First-principles data

Compound & Symmetry & Case & Theory & Remark & Result \\
\hline
ReMo2TiSe8 & P-6m2, #187 & - & r2SCAN & doubtful & DOS within ~0.4 eV of E_F 0.292 states/eV per atom \\
NaIF2 & R-3m, #166 & - & PBEsol & - & m_e* 0.73 m_e \\
Sn3TiO8 & I-42m, #121 & - & PET-OMAD-S (machine-learned potential) & - & cell volume per atom 11 Å3/atom \\
LiYPCl & R3m & +0.75% biaxial strain in the (0001) plane & HSE06@PBE & - & calculated minimum direct band gap 3.221 eV \\